DFT results

Cu3AsSe3S [R3m, #160], P = 4 GPa
functional: LDA
cell volume per atom: 19 Å^3/atom

BaSeSO6 [R3, #146], (0001) plane strained biaxially by +0.8%
functional: HSE06+D3
a: 6.446 Å
cell parameter along the c axis: 17.34 Å
D_calc: 2.749 g cm⁻³
mean nearest-neighbour distance: 1.657 Å
minimum first-shell distance around S: 1.437 Å
longest S–neighbour distance in the first coordination sphere: 1.437 Å

BaAlAs2O8 [P-3m1, #164]
functional: PBEsol
E_f: -1.9 eV per atom

Hf3W3Ge2Si [P-62m]
functional: rMS-RPBEl
cell volume per atom: 17 Å^3/atom